Computed values

[r²SCAN] LiAlF4 [P21/c], element: F: mean F 1s binding energy with a core hole, less its reference crystal's = 1.01 eV, mean F 1s core-level shift due to screening = 0.17 eV